Simulation summary

formula & symmetry & system & method & remark & result & measured \\
\hline
Cd$_{2}$K$_{2}$SSe$_{2}$ & No. 12 & - & HSE06 & - & calculated smallest direct gap 2.306 eV & - \\
CdZn4Se4Te & R3m & -0.8% biaxial strain in the (11-20) plane & M08-HX & - & calculated smallest direct gap 3.204 eV & - \\
CdAg$_{2}$GeS$_{4}$ & No. 82 & (001) in-plane biaxial strain of +0.75% & DD-RSH-CAM & - & calculated smallest direct gap 2.464 eV & unstrained CdAg2GeS4 (orthorhombic, Pna2_1, Pna21): band gap = 2.32 eV \\
TlPF$_{6}$ & No. 166 & (0001) in-plane biaxial strain of -0.8% & mBJ+SOC & - & calculated smallest direct gap 7.324 eV & - \\
ZnLaLuSiO6 & R3 & - & PBEsol & doubtful: two programs disagree under PBEsol & calculated smallest direct gap 4.671 eV & - \\
NaHClBr & No. 8 & under biaxial strain of +1.5% in the (100) plane, other dimensions fixed & HSE06 & - & calculated smallest direct gap 5.632 eV & - \\
Ge$_{2}$ClF$_{5}$ & No. 107 & - & SCAN0 & - & calculated smallest direct gap 6.360 eV & - \\
RbSrBiBr6 & P312 & - & HSE06 & - & calculated smallest direct gap 4.523 eV; arithmetic mean of the Voigt and Reuss shear moduli 3.79 GPa; VRH Young's modulus 10.04 GPa; elastic stiffness c11 20.33 GPa; elastic stiffness c12 11.87 GPa; elastic stiffness c13 6.53 GPa & - \\
ZnSrTeO$_{5}$ & No. 15 & - & HSE06 & - & calculated smallest direct gap 3.690 eV & - \\
Al$_{2}$Ga$_{3}$BP$_{6}$ & No. 156 & - & r2SCAN & - & calculated smallest direct gap 1.039 eV & - \\
Pb3GeO6 & R-3 & - & AM05 & - & calculated smallest direct gap 0.888 eV & - \\
monoclinic NbAlO$_{4}$ & - & - & mBJ & - & calculated smallest direct gap 4.521 eV & - \\
SiGe & No. 164 & (0001) in-plane biaxial strain of -0.75% & HSE06 & - & calculated smallest direct gap 0.911 eV; E$_{strained}$ − E$_{unstrained}$ 1.885 meV/atom; mean in-plane stress (negative in compression) -1.695 GPa & - \\
Hg$_{2}$STe & No. 115 & - & SOGGA11-X & - & calculated smallest direct gap 1.411 eV & - \\
Sn$_{3}$TiSSe$_{7}$ & No. 156 & - & vdW-DF-cx & doubtful: the gap is so narrow that the bands may be crossed or inverted & calculated smallest direct gap 0.410 eV & - \\
HfZnN$_{2}$ & No. 122 & - & GW (G₀W₀@HSE06) & - & calculated smallest direct gap 3.936 eV & - \\
Ga$_{4}$In$_{3}$P$_{4}$As$_{3}$ & No. 160 & - & LDA & doubtful: the gap is so narrow that the bands may be crossed or inverted & calculated smallest direct gap 0.043 eV & - \\
Sn$_{2}$GeSi$_{5}$ & No. 35 & - & MS0 & - & calculated smallest direct gap 0.626 eV & - \\
IrTaHf$_{2}$O$_{8}$ & No. 35 & - & mBJ & - & calculated smallest direct gap 1.895 eV & - \\
Th$_{2}$NAsO & No. 156 & (0001) in-plane biaxial strain of +1.5% & PBEsol+SOC & - & calculated smallest direct gap 1.023 eV & - \\
ZnS & No. 160 & at the lattice parameters of ZnSe & HSE06 & - & calculated smallest direct gap 2.779 eV & unstrained ZnS (β, F-43m): band gap = 3.54 eV (300 K) \\
ScAg$_{2}$NaCl$_{6}$ & No. 146 & - & GW (G₀W₀@r²SCAN) & - & calculated smallest direct gap 5.219 eV & - \\
hexagonal ZnSe & - & - & PBE0 & - & calculated smallest direct gap 2.991 eV & band gap = 2.8 eV (wurtzite, 0 K, direct) \\
Zn$_{2}$Pb$_{2}$S$_{3}$Te & No. 156 & - & TASK & - & calculated smallest direct gap 2.122 eV & - \\
ZnTe & P3m1 & - & PBE0+SOC & - & calculated smallest direct gap 2.708 eV & ZnTe (F-43m): band gap = 2.26 eV (bulk) \\
SnCu$_{2}$MgSeTe$_{3}$ & No. 8 & - & mBJ & - & calculated smallest direct gap 0.453 eV & - \\
HgCd$_{2}$Mg$_{2}$Te$_{5}$ & No. 44 & under biaxial strain of +1.6% in the (100) plane, other dimensions fixed & HSE06 & - & calculated smallest direct gap 1.651 eV & - \\
SrCu2Se2 & I4/mmm & - & PBEsol+D3 & - & calculated smallest direct gap 0.943 eV & - \\
orthorhombic PbCsBr$_{3}$ & - & [001] axis strained by +1.6%, remaining dimensions unchanged & HISS & - & calculated smallest direct gap 4.181 eV & - \\
KPS2 & P-3m1 & - & PBEsol & - & calculated smallest direct gap 1.353 eV & - \\
SnMgPb$_{3}$S$_{5}$ & No. 160 & at the lattice parameters of Pb$_{3}$CdSnS$_{5}$ & LC-ωPBE & - & calculated smallest direct gap 4.606 eV & - \\
InAl3As4 & P-43m & - & HSE06 & - & calculated smallest direct gap 2.215 eV & - \\